{"compound": "thermally activated (plasma-free) ALD of NbSi2 on NbSi2(10-12) with Si termination, half-cycles in the order Nb(CH3O)5, Si2H6", "system": "doses: 10 Pa for 2 s then 100 Pa for 10 s, with 5 s purges", "method": "a mean-field microkinetic model on RPBE//rev-vdW-DF2 (worse than guessing on published processes)", "remark": "this model missed its lab check; growth from the precursor alone may be false; the model has no sink for the precursor's carbon, so any that stays limits growth; saturation is unsure, as dense layers rebuild the surface; no growth of NbSi2; that may be false, as this functional puts deposition too far uphill", "net areal density of Nb atoms added per cycle at 100 °C [atoms/nm²]": 0.00, "net areal density of Si atoms added per cycle at 100 °C [atoms/nm²]": 0.00, "net areal density of Nb atoms added per cycle at 200 °C [atoms/nm²]": 0.00, "net areal density of Si atoms added per cycle at 200 °C [atoms/nm²]": 0.00, "net areal density of Nb atoms added per cycle at 300 °C [atoms/nm²]": 0.00, "net areal density of Si atoms added per cycle at 300 °C [atoms/nm²]": 0.00}